First-principles data

Within r2SCAN+rVV10, AgPbBiBr6 (space group P-31c) is found to have a volume of 32.8 Å³ per atom.